Computed values

[r2SCAN with spin–orbit coupling] Sc4Co2Au (space group R-3m): Co orbital moment for magnetization along [0.50 1 −0.07] = 0.042 μ_B, Au orbital moment for magnetization along [0.50 1 −0.07] = 0.006 μ_B, μ_orb of Co (spins ∥ [121]) = 0.044 μ_B, μ_orb of Au (spins ∥ [121]) = 0.001 μ_B
[r2SCAN with spin–orbit coupling] SrCoP (space group P4/nmm): orbital moment per Co atom (M ∥ c) = 0.010 μ_B, local orbital moment on Co for spin quantisation along the a axis = 0.007 μ_B
[r2SCAN with spin–orbit coupling] MnAu4 (space group C2/m): Mn orbital moment for magnetization along [−0.22 0 1] = 0.003 μ_B, Mn orbital magnetic moment (spin quantization axis along b) = 0.001 μ_B
[r2SCAN with spin–orbit coupling] Cr₄GaC₂P (space group P6̄m2): orbital moment per Ga atom (M ∥ c) = -0.002 μ_B, local orbital moment on Ga for spin quantisation along the a axis = 0.000 μ_B
[r2SCAN with spin–orbit coupling] MgTi₂MnIr₂Ga₂ (space group P4̄m2): orbital moment per Mn atom (M ∥ c) = 0.032 μ_B, local orbital moment on Mn for spin quantisation along the a axis = 0.030 μ_B
[r2SCAN with spin–orbit coupling] La2FeN2 (space group I4/mmm): orbital moment per La atom (M ∥ c) = -0.004 μ_B, local orbital moment on La for spin quantisation along the a axis = -0.007 μ_B
[r2SCAN with spin–orbit coupling] Fe₂Al (space group I4/mmm): orbital moment per Fe atom (M ∥ c) = 0.054 μ_B, orbital moment per Al atom (M ∥ c) = -0.001 μ_B, local orbital moment on Fe for spin quantisation along the a axis = 0.057 μ_B, local orbital moment on Al for spin quantisation along the a axis = -0.003 μ_B
[r2SCAN with spin–orbit coupling] Tl₂Mn₂CrS₆ (space group C2/m): Tl orbital moment for magnetization along [1 0 0.54] = -0.022 μ_B, Mn orbital moment for magnetization along [1 0 0.54] = 0.002 μ_B, Cr orbital moment for magnetization along [1 0 0.54] = -0.020 μ_B, Tl orbital magnetic moment (spin quantization axis along b) = -0.019 μ_B, Mn orbital magnetic moment (spin quantization axis along b) = 0.002 μ_B, Cr orbital magnetic moment (spin quantization axis along b) = -0.023 μ_B
[r2SCAN with spin–orbit coupling] MgNbCoIr (space group F4̄3m): orbital moment per Co atom (M ∥ c) = 0.045 μ_B, orbital moment per Ir atom (M ∥ c) = 0.028 μ_B, local orbital moment on Co for spin quantisation along the a axis = 0.041 μ_B, local orbital moment on Ir for spin quantisation along the a axis = 0.015 μ_B
[r2SCAN with spin–orbit coupling] V₅NiRu₆ (space group Immm): local orbital moment on Ni for spin quantisation along the a axis = 0.052 μ_B
[r2SCAN with spin–orbit coupling] SrMnO₂I (space group Cmcm): Mn orbital magnetic moment (spin quantization axis along b) = -0.016 μ_B, orbital moment per Mn atom (M ∥ c) = 0.000 μ_B, orbital moment per I atom (M ∥ c) = 0.005 μ_B
[r2SCAN with spin–orbit coupling] V2MoRh (space group P4/mmm): orbital moment per Rh atom (M ∥ c) = 0.002 μ_B, local orbital moment on Rh for spin quantisation along the a axis = 0.001 μ_B
[r2SCAN with spin–orbit coupling] CoPd₂Al₃ (space group P4/mmm): orbital moment per Co atom (M ∥ c) = 0.028 μ_B, orbital moment per Pd atom (M ∥ c) = 0.000 μ_B, local orbital moment on Pd for spin quantisation along the a axis = 0.002 μ_B
[r2SCAN with spin–orbit coupling] Ti₈CoAu₃ (space group P4/mmm): orbital moment per Co atom (M ∥ c) = 0.040 μ_B
[r2SCAN with spin–orbit coupling] AlB2-type CrB₂: μ_orb of Cr (spins ∥ [120]) = -0.018 μ_B, local orbital moment on Cr for spin quantisation along the a axis = -0.014 μ_B
[r2SCAN with spin–orbit coupling] MnPdPtCu (space group F4̄3m): μ_orb of Mn (spins ∥ [1 1̄ 1]) = 0.025 μ_B, μ_orb of Pd (spins ∥ [1 1̄ 1]) = 0.003 μ_B, μ_orb of Pt (spins ∥ [1 1̄ 1]) = 0.014 μ_B, μ_orb of Mn (spins ∥ [110]) = 0.027 μ_B
[r2SCAN with spin–orbit coupling] Mn₂Fe₂Ni₂GaAl (space group P4̄m2): Fe orbital magnetic moment (spin quantization axis along b) = 0.035 μ_B, local orbital moment on Fe for spin quantisation along the a axis = 0.035 μ_B
[r2SCAN with spin–orbit coupling] La3MnGaSe7 (space group P63): orbital moment per Mn atom (M ∥ c) = 0.016 μ_B, local orbital moment on Mn for spin quantisation along the a axis = 0.017 μ_B
[r2SCAN with spin–orbit coupling] MnPt₆Al (space group P4/mmm): orbital moment per Mn atom (M ∥ c) = 0.024 μ_B, μ_orb of Mn (spins ∥ [110]) = 0.028 μ_B
[r2SCAN with spin–orbit coupling] ZrFe₂BC (space group Cmcm): Fe orbital magnetic moment (spin quantization axis along b) = 0.053 μ_B, B orbital magnetic moment (spin quantization axis along b) = -0.004 μ_B, local orbital moment on Fe for spin quantisation along the a axis = 0.037 μ_B, local orbital moment on B for spin quantisation along the a axis = -0.002 μ_B
[r2SCAN with spin–orbit coupling] V₂MoAu (space group P4/nmm): orbital moment per Au atom (M ∥ c) = -0.002 μ_B
[r2SCAN with spin–orbit coupling] Ni₉RuGa₂ (space group P4/mmm): orbital moment per Ru atom (M ∥ c) = 0.057 μ_B, local orbital moment on Ru for spin quantisation along the a axis = 0.053 μ_B
[r2SCAN with spin–orbit coupling] ScFeGa (space group Imma): Fe orbital magnetic moment (spin quantization axis along b) = 0.057 μ_B, orbital moment per Fe atom (M ∥ c) = 0.052 μ_B
[r2SCAN with spin–orbit coupling] Ti₆CoRh (space group I4/mmm): orbital moment per Rh atom (M ∥ c) = 0.012 μ_B, local orbital moment on Rh for spin quantisation along the a axis = 0.008 μ_B
[r2SCAN with spin–orbit coupling] ordered Hf₀.₂Ti₀.₈Mn (space group P4/mmm): orbital moment per Hf atom (M ∥ c) = -0.106 μ_B, local orbital moment on Hf for spin quantisation along the a axis = -0.057 μ_B
[r2SCAN with spin–orbit coupling] auerbakhite (Tl₂MnAs₂S₅): orbital moment per Mn atom (M ∥ c) = 0.005 μ_B, Mn orbital magnetic moment (spin quantization axis along b) = 0.005 μ_B
[r2SCAN with spin–orbit coupling] K₂NiMnS₄ (space group Fddd): Mn orbital magnetic moment (spin quantization axis along b) = 0.004 μ_B, local orbital moment on Ni for spin quantisation along the a axis = 0.076 μ_B, local orbital moment on Mn for spin quantisation along the a axis = 0.006 μ_B
[r2SCAN with spin–orbit coupling] TaMnPt₂ (space group P4/mmm): orbital moment per Mn atom (M ∥ c) = 0.042 μ_B, μ_orb of Ta (spins ∥ [110]) = -0.059 μ_B, μ_orb of Mn (spins ∥ [110]) = 0.015 μ_B
[r2SCAN with spin–orbit coupling] Fe₂TiIn (space group P4/mmm): orbital moment per Ti atom (M ∥ c) = -0.033 μ_B, orbital moment per In atom (M ∥ c) = 0.002 μ_B, local orbital moment on Fe for spin quantisation along the a axis = 0.062 μ_B, local orbital moment on Ti for spin quantisation along the a axis = -0.027 μ_B, local orbital moment on In for spin quantisation along the a axis = 0.000 μ_B
[r2SCAN with spin–orbit coupling] IrPd₂Pt₆ (space group C2/m): μ_orb of Ir (spins ∥ [101]) = 0.078 μ_B, μ_orb of Pd (spins ∥ [101]) = -0.002 μ_B, Ir orbital magnetic moment (spin quantization axis along b) = 0.068 μ_B
[r2SCAN with spin–orbit coupling] MnAu₈ (space group I4/mmm): orbital moment per Mn atom (M ∥ c) = 0.003 μ_B, μ_orb of Mn (spins ∥ [1 1̄ 0]) = 0.005 μ_B
[r2SCAN with spin–orbit coupling] Ni₇Pt₂Cu (space group P1̄): Pt orbital moment for magnetization along [0.15 1 −0.39] = 0.076 μ_B, Cu orbital moment for magnetization along [0.15 1 −0.39] = -0.008 μ_B, Pt orbital moment for magnetization along [1 −0.11 −0.02] = 0.075 μ_B, Cu orbital moment for magnetization along [1 −0.11 −0.02] = 0.003 μ_B